Simulation summary

| Compound | System | Method | Mean nearest-neighbour distance [Å] | z_max − z_min of the slab's atomic positions [Å] | Separation of the closest pair of atoms [Å] |
|---|---|---|---|---|---|
| pyrite-type magnesium ditelluride(110) slab | 9.9 Å film | DFT (r2SCAN) | 2.810 | 9.960 | 2.757 |